When a Ga atom (bonded to 5 O; 3.57 Å from the defect) at interstitial H (charge -1; as H on metal; nearest metals Ga at 1.6 Å, Ga at 2.0 Å, Ga at 3.1 Å, Ga at 3.6 Å and Ga at 3.6 Å) in amorphous Ga2O3 is calculated with r²SCAN (remark: not checked against measurements; a learned potential made the glass; usually not the lowest form at this charge; without the cell's charged background, about 0.2 eV higher per unit of positive charge; with the core hole its sign may differ), the Ga 1s binding energy shift in the initial-state approximation, relative to the Ga mean in the pristine film is 0.09 eV and the Ga 1s binding energy shift in the initial-state approximation, relative to the same atom without the defect is -0.03 eV.
We ran r²SCAN on a Ga atom (neighbours O at 1.82, 1.83, 1.90 and 1.97 Å; nearest metal Ga at 2.82 Å; 1.86 Å from the defect) at an O vacancy (charge +2; the missing O was bonded to 1 In and 2 Ga; nearest metals Ga at 1.9 Å, Ga at 2.1 Å, In at 2.1 Å, In at 3.3 Å and Ga at 3.5 Å) in amorphous phase of In-Ga-Zn-O with 3:2:1 cation stoichiometry (remark: not checked against measurements; a learned potential made the glass; includes a lasting rearrangement of the glass; without the cell's charged background, about 0.2 eV higher per unit of positive charge; with the core hole its sign may differ) and found that its Ga 1s binding energy shift in the initial-state approximation, relative to the Ga mean in the pristine film is 0.81 eV and its Ga 1s binding energy shift in the initial-state approximation, relative to the same atom without the defect is 0.69 eV.
We ran r²SCAN on a Ga atom (with a share of the trapped electrons; neighbours O at 1.87, 1.99, 2.02 and 2.02 Å; nearest metal In at 2.96 Å; 1.79 Å from the defect) at an O vacancy (charge 0; the missing O was bonded to 3 In and 1 Ga; nearest metals Ga at 1.8 Å, In at 2.0 Å, In at 2.0 Å, In at 2.8 Å and In at 3.6 Å) in amorphous In-Ga oxide (In:Ga = 1:2) (remark: not checked against measurements; a learned potential made the glass; with the core hole its sign may differ) and found that its Ga 1s binding energy shift in the initial-state approximation, relative to the Ga mean in the pristine film is 0.63 eV and its Ga 1s binding energy shift in the initial-state approximation, relative to the same atom without the defect is 0.32 eV.
We ran r²SCAN on a Ga atom (bonded to 4 O; 3.86 Å from the defect) at an O vacancy holding one H (charge -1; as H on metal; the missing O was bonded to 2 Ga and 1 Zn; nearest metals Zn at 1.6 Å, Ga at 1.7 Å, Ga at 1.9 Å, Ga at 3.2 Å and Ga at 3.2 Å) in amorphous phase of In-Ga-Zn-O with 1:4:1 cation stoichiometry (remark: not checked against measurements; a learned potential made the glass; metals trap two of the electrons, and in HSE06 such forms are almost never as stable as charge +1; without the cell's charged background, about 0.2 eV higher per unit of positive charge; with the core hole its sign may differ) and found that its Ga 1s binding energy shift in the initial-state approximation, relative to the Ga mean in the pristine film is 0.26 eV and its Ga 1s binding energy shift in the initial-state approximation, relative to the same atom without the defect is -0.09 eV.
We ran r²SCAN on a Ga atom (bonded to 5 O; 3.57 Å from the defect) at interstitial H (charge +1; as a hydroxyl; nearest metals Ga at 2.5 Å, In at 2.6 Å, Ga at 2.6 Å, Ga at 2.7 Å and In at 2.8 Å) in amorphous In-Ga oxide (In:Ga = 1:5) (remark: not checked against measurements; a learned potential made the glass; without the cell's charged background, about 0.2 eV higher per unit of positive charge; with the core hole its sign may differ) and found that its Ga 1s binding energy shift in the initial-state approximation, relative to the Ga mean in the pristine film is 0.11 eV and its Ga 1s binding energy shift in the initial-state approximation, relative to the same atom without the defect is 0.06 eV.
When a Ga atom (bonded to 4 O; 3.98 Å from the defect) at interstitial H (charge -1; as a hydroxyl; nearest metals Zn at 2.7 Å, Ga at 2.7 Å, Ga at 2.9 Å, In at 2.9 Å and Ga at 3.2 Å) in amorphous phase of In-Ga-Zn-O with 1:3:2 cation stoichiometry is calculated with r²SCAN (remark: not checked against measurements; a learned potential made the glass; metals trap two of the electrons, and in HSE06 such forms are almost never as stable as charge +1; without the cell's charged background, about 0.2 eV higher per unit of positive charge; with the core hole its sign may differ), the Ga 1s binding energy shift in the initial-state approximation, relative to the Ga mean in the pristine film is 0.26 eV and the Ga 1s binding energy shift in the initial-state approximation, relative to the same atom without the defect is -0.06 eV.
We ran r²SCAN on a Ga atom (bonded to 4 O; 3.51 Å from the defect) at an O vacancy holding one H (charge -1; as H on metal; the missing O was bonded to 3 Ga; nearest metals Ga at 1.5 Å, Ga at 2.0 Å, Zn at 2.7 Å, Ga at 2.8 Å and Zn at 3.4 Å) in amorphous Ga-Zn oxide (Ga:Zn = 2:1) (remark: not checked against measurements; a learned potential made the glass; metals trap two of the electrons; without the cell's charged background, about 0.2 eV higher per unit of positive charge; with the core hole its sign may differ) and found that its Ga 1s binding energy shift in the initial-state approximation, relative to the Ga mean in the pristine film is 0.18 eV and its Ga 1s binding energy shift in the initial-state approximation, relative to the same atom without the defect is 0.09 eV.
We ran r²SCAN on a Ga atom (bonded to 4 O; to 5 O without the defect; 2.31 Å from the defect) at an O vacancy holding one H (charge +1; as H on metal; the missing O was bonded to 3 Ga; nearest metals Ga at 1.7 Å, Ga at 2.0 Å, Ga at 2.3 Å, Ga at 3.3 Å and In at 3.5 Å) in amorphous In-Ga oxide (In:Ga = 1:1) (remark: not checked against measurements; a learned potential made the glass; without the cell's charged background, about 0.2 eV higher per unit of positive charge; with the core hole its sign may differ) and found that its Ga 1s binding energy shift in the initial-state approximation, relative to the Ga mean in the pristine film is 0.10 eV and its Ga 1s binding energy shift in the initial-state approximation, relative to the same atom without the defect is 0.12 eV.
When a Ga atom (bonded to 4 O; 3.70 Å from the defect) at interstitial H (charge +1; as a hydroxyl; nearest metals Ga at 2.5 Å, In at 2.7 Å, In at 2.9 Å, Zn at 3.1 Å and Ga at 3.1 Å) in amorphous phase of In-Ga-Zn-O with 2:3:1 cation stoichiometry is calculated with r²SCAN (remark: not checked against measurements; a learned potential made the glass; without the cell's charged background, about 0.2 eV higher per unit of positive charge; with the core hole its sign may differ), the Ga 1s binding energy shift in the initial-state approximation, relative to the Ga mean in the pristine film is -0.15 eV and the Ga 1s binding energy shift in the initial-state approximation, relative to the same atom without the defect is 0.05 eV.
We ran r²SCAN on a Ga atom (bonded to 4 O; 3.40 Å from the defect) at interstitial H (charge +1; as a hydroxyl; nearest metals Ga at 2.5 Å, Zn at 2.5 Å, Zn at 2.6 Å, In at 2.8 Å and Ga at 3.0 Å) in amorphous phase of In-Ga-Zn-O with 1:2:1 cation stoichiometry (remark: not checked against measurements; a learned potential made the glass; without the cell's charged background, about 0.2 eV higher per unit of positive charge; with the core hole its sign may differ) and found that its Ga 1s binding energy shift in the initial-state approximation, relative to the Ga mean in the pristine film is 0.32 eV and its Ga 1s binding energy shift in the initial-state approximation, relative to the same atom without the defect is 0.11 eV.
We ran r²SCAN on a Ga atom (bonded to 4 O; 3.91 Å from the defect) at an O vacancy holding two H (charge +2; as one H on metal and a hydroxyl; the missing O was bonded to 2 In and 2 Zn; nearest metals In at 2.1 Å, In at 2.1 Å, Zn at 2.2 Å, Zn at 2.5 Å and Ga at 3.4 Å) in amorphous InGaZnO4 cooled from the melt at 3 K/ps (remark: not checked against measurements; a learned potential made the glass; without the cell's charged background, about 0.2 eV higher per unit of positive charge; with the core hole its sign may differ) and found that its Ga 1s binding energy shift in the initial-state approximation, relative to the Ga mean in the pristine film is 0.05 eV and its Ga 1s binding energy shift in the initial-state approximation, relative to the same atom without the defect is 0.08 eV.
When a Ga atom (with a share of the trapped electrons; neighbours O at 1.87, 1.88 and 1.98 Å; nearest metal Ga at 2.54 Å; 2.83 Å from the defect) at interstitial H (charge -1; as a hydroxyl; nearest metals Ga at 2.4 Å, Ga at 2.6 Å, Zn at 2.7 Å, Ga at 2.8 Å and Ga at 2.8 Å) in amorphous Ga-Zn oxide (Ga:Zn = 1:1) is calculated with r²SCAN (remark: not checked against measurements; a learned potential made the glass; metals trap two of the electrons; without the cell's charged background, about 0.2 eV higher per unit of positive charge; with the core hole its sign may differ), the Ga 1s binding energy shift in the initial-state approximation, relative to the Ga mean in the pristine film is -0.16 eV and the Ga 1s binding energy shift in the initial-state approximation, relative to the same atom without the defect is -0.32 eV.